Simulation summary

| formula | case | functional | minimum S–Ir separation [Å] | Bader partial charge on the S solute [e] | GB expansion along the plane normal, referenced to the clean GB [Å] |
|---|---|---|---|---|---|
| S impurity in a Σ7 [1̄11](321) symmetric tilt boundary of FCC Ir | occupying Ir lattice sites, 1.21 solutes per nm² | r2SCAN | 2.28 | -0.24 | 0.02 |